Formula; Case; Method; Result
alpha-Fe; substitutional Pd atom, x_Pd = 12.5%; HSE06 hybrid DFT; "density of states within about 0.4 eV of the Fermi level 0.472 states/eV per atom; spin polarisation near the Fermi level -51.14 %; net spin moment of the cell 21.09 μB; largest spin moment on one atom 3.198 μB"
4Hb-TaS2; Cd on the Ta site (site 2 of 2), substituted fraction x = 1/12; r2SCAN+D3(BJ); density of states within about 0.4 eV of the Fermi level 0.452 states/eV per atom